According to TASK on r²SCAN geometries, the (0001) 1SSF(4,2) in hexagonal CSi [P63mc] (6H, Zhdanov sequence towards the Si face, in-plane biaxial compression of 2%, periodic images of the fault 45 Å apart) (remark: not checked against measurements; a shift away from the gap comes only from the repetition) has a theoretical narrowing of the energy gap Eg of 0.185 eV, a valence-band offset relative to the perfect crystal (positive when the edge is higher) of -0.005 eV and an E_CBM − E_CBM(perfect crystal) of -0.190 eV.